DFT results

Q: What does detailed balance with unit sticking on r²SCAN+rVV10//rev-vdW-DF2 give for ZnCl2/Ru(0001) (remark: the same calculation in rev-vdW-DF2 missed its lab check on binding energies; some starts fell apart, so it may be short-lived)?
A: The log10 of the desorption rate constant in s⁻¹ (200 °C) is -8.3, the log10 of the desorption rate constant in s⁻¹ (300 °C) is -4.3 and the log10 of the desorption rate constant in s⁻¹ (400 °C) is -1.5.

Task: estimate the detailed balance with unit sticking on optB88-vdW//rev-vdW-DF2 result for H2O/Mo(321) (remark: the same calculation in rev-vdW-DF2 missed its lab check on binding energies).
Answer: log10 of the desorption rate constant in s⁻¹ (200 °C) 6.8, log10 of the desorption rate constant in s⁻¹ (300 °C) 8.2 and log10 of the desorption rate constant in s⁻¹ (400 °C) 9.2